Crystal	Symmetry	Case	Theory	Remark	Result
Al$_3$MnBa	Pm$\bar{3}$m, No. 221	substitutional K on the Ba site, 1 of 8 replaced	PET-MAD-S 1.6 (machine-learned potential)	-	substitution energy 1.3 eV
Zr$_3$Y$_2$La$_2$O$_{12}$	R$\bar{3}$, No. 148	substitutional Lu on the La site, 1 of 4 replaced	SCAN+rVV10	doubtful: it includes the strain energy of another functional's geometry	substitution energy 0.3 eV
PrNi$_{2}$Ge$_{2}$	No. 139	substitutional lanthanum impurity at the praseodymium site (La$_{\mathrm{Pr}}$), substitution level 1/5	SOGGA	doubtful	electronic density of states near the Fermi level (within about 0.4 eV) 1.628 states/eV per atom
LaYO3	P-6m2	As substituting for O, 1 in 18	PBEsol	-	substitution energy 7.2 eV
Zr4CoPt	I422	(100) surface, 6.5 Å film	r2SCAN	-	surface energy γ 1.9 J/m2
CaZnO2	Pnma	(001) surface, 10.7 Å film	HSE06	-	electron affinity 3.5 eV
PtCs$_2$F$_6$	Fm$\bar{3}$m, No. 225	substitutional Cu on the Pt site, 1 of 4 replaced	PBEsol	-	substitution energy 1.5 eV
In$_2$AuAgTe$_8$	P$\bar{1}$, No. 2	-	r2SCAN	-	V/N 30 Å³ per atom
2H-ZnSe	-	substitutional C on the Se site, 1 of 18 replaced	MACE-MPA-0 (machine-learned potential)	-	substitution energy 5.0 eV
SbGaS$_2$Te	Cc, No. 9	substitutional I on the Te site, 1 of 6 replaced	HSE06	doubtful	theoretical largest eigenvalue gap in the neighborhood of the Fermi level 0.953 eV
SrAu2ZnGa	I-4m2	(100) surface, 8.6 Å film	PBEsol	-	surface energy γ 0.9 J/m2
Pd$_4$Ge	Cmmm, No. 65	-	LDA	doubtful: it includes the strain energy of another functional's geometry	formation energy per atom -0.3 eV per atom